Calculated properties

At the r2SCAN+rVV10 level, a C atom (bonded to O and 2 C) of intact adsorbed hexafluoroacetylacetone (enol) on clean (0001) surface of hexagonal La2O3 (adsorbed at a surface density of 0.83 × 10¹⁴ per cm²) shows a bond length C-O of 1.29 Å, a shortest bond length C-C of 1.36 Å, a longest bond length C-C of 1.53 Å and a height above the adsorbate-free surface's top heavy atom of 2.1 Å.
At the r2SCAN+rVV10 level, a C atom (in CO; bonded to O, and to 2 W of the surface) of the adsorbed product of the step Co(C5H5)(CO)* → Co(C5H5)* + CO* (earlier: CoCp(CO)2 dissociates at its bond to CO) on bare W(110) (coverage 0.88 per nm²) (remark: the product may have lower forms) shows a bond length C-O of 1.21 Å, a shortest bond length C-W (to the surface) of 1.98 Å, a longest bond length C-W (to the surface) of 2.26 Å and a height above the adsorbate-free surface's top heavy atom of 1.6 Å.
At the r2SCAN+rVV10 level, a C atom (bonded to O and 2 C, and to O of the surface) of intact adsorbed hexafluoroacetylacetone (enol) on hydroxylated wurtzite ZnO(0001), with 5.6 bridging OH per nm² (coverage 0.92 per nm²) (remark: the slab has an unscreened polarization field; a bond of the surface opens) shows a bond length C-O of 1.47 Å, a shortest bond length C-C of 1.51 Å, a longest bond length C-C of 1.55 Å, a bond length C-O (to the surface) of 1.35 Å and a height above the adsorbate-free surface's top heavy atom of 1.3 Å.
According to r2SCAN+rVV10, a C atom (in C5H7O2; bonded to O and 2 C; one of 2 alike) of reacted acetylacetone (enol) (split into C5H7O2 (on Si) and H (on N)) on clean (10-10) surface of β-Si3N4 (adsorbed at a surface density of 0.76 × 10¹⁴ per cm²) (remark: other products may be lower) has a bond length C-O of 1.31 Å, a shortest bond length C-C of 1.39 Å, a longest bond length C-C of 1.48 Å and a height above the adsorbate-free surface's top heavy atom of 2.8 Å.
According to HSE06 at r2SCAN's lattice, interstitial C next to interstitial O in 4H-SiC [P63mc] (4H polytype, charge -2, C1 symmetry) has a bond length C-O (at the defect) of 1.416 Å.
According to r2SCAN+rVV10, a C atom (in C5HF6O2; bonded to O and 2 C; one of 2 alike) of reacted hexafluoroacetylacetone (enol) (split into C5HF6O2 (on Hf) and H (on O)) on hydroxylated monoclinic HfO2(001), with 7.6 bridging OH per nm² (coverage 0.95 per nm²) (remark: other products may be lower) has a bond length C-O of 1.24 Å, a shortest bond length C-C of 1.41 Å, a longest bond length C-C of 1.54 Å and a height above the adsorbate-free surface's top heavy atom of 3.2 Å.
At the r2SCAN meta-GGA level, a substitutional C impurity at the O site complexed with a substitutional La impurity at the Zr site (C(O)–La(Zr)) in HfO4Zr [Pc, #7] (polar o-phase, alternating Hf/Zr (001) layers, q = 0, 3-coordinate O site, defect point group C1) shows a bond length C-O (at the defect) of 1.443 Å and a net spin moment of 1 μB.
According to r2SCAN+rVV10, a C atom (in CO; bonded to O, and to 3 Cu of the surface; one of 2 alike) of the adsorbed product of the step Co(C5H5)(CO)* → Co(C5H5)* + CO* (earlier: CoCp(CO)2 dissociates at its bond to CO) on bare Cu(111) slab (adsorbed at a surface density of 1.14 × 10¹⁴ per cm²) (remark: may be in another magnetic state; the product may have lower forms) has a bond length C-O of 1.17 Å, a shortest bond length C-Cu (to the surface) of 2.02 Å, a longest bond length C-Cu (to the surface) of 2.03 Å and a height above the adsorbate-free surface's top heavy atom of 1.5 Å.
At the r2SCAN+rVV10 level, a C atom (bonded to O and Co, and to 3 Ir of the surface) of intact adsorbed Co(CO)3(NO) on Ir(111)-(2×2)-O (θ = 1/4, fcc sites) (adsorbed at a surface density of 0.98 × 10¹⁴ per cm²) (remark: partly dissociated, with a bond stretched by over 18%; at best metastable, as a reacted form is lower) shows a bond length C-O of 1.24 Å, a bond length C-Co of 1.92 Å, a shortest bond length C-Ir (to the surface) of 2.11 Å, a longest bond length C-Ir (to the surface) of 2.56 Å and a height above the adsorbate-free surface's top heavy atom of 0.5 Å.
At the r2SCAN+rVV10 level, a C atom (bonded to O and Co, and to O of the surface) of intact adsorbed CoCp(CO)2 on clean m-ZrO2(-111) (adsorbed at a surface density of 0.75 × 10¹⁴ per cm²) shows a bond length C-O of 1.29 Å, a bond length C-Co of 1.85 Å, a bond length C-O (to the surface) of 1.34 Å and a height above the adsorbate-free surface's top heavy atom of 1.1 Å.